With r2SCAN+rVV10, we obtain for a single Mo adatom on Ag-substituted W(110) (Ag in 1/4 of the top layer) (remark: the added element's arrangement is assumed) an adatom–surface-atom exchange energy of -2.005 eV.